DFT results

Within CHGNet 0.3.0 (machine-learned potential), B2 AlPt is found to have an elastic constant C11 of 168.2 GPa, an elastic constant C12 of 187.4 GPa and an elastic constant C44 of 45.88 GPa.
Ba2TiNbSe6 (P-3m1) was studied in SevenNet-0 (machine-learned potential), where its elastic constant C11 equals 45.69 GPa, its elastic constant C12 equals 26.05 GPa, its elastic constant C13 equals 20.94 GPa, its elastic constant C33 equals 61.93 GPa and its elastic constant C44 equals -1.75 GPa.
HfSi5C6 (P3m1) was studied in GFN1-xTB (tight binding), where its elastic constant C11 equals 344.3 GPa, its elastic constant C12 equals 110.5 GPa, its elastic constant C13 equals 78.90 GPa, its elastic constant C33 equals 358.1 GPa and its elastic constant C44 equals -3.06 GPa.
Within PBEsol, bcc Ti (remark: doubtful: the cell is unstable against strain in DFT) is found to have an elastic constant C11 of 98.82 GPa, an elastic constant C12 of 121.9 GPa and an elastic constant C44 of 38.79 GPa.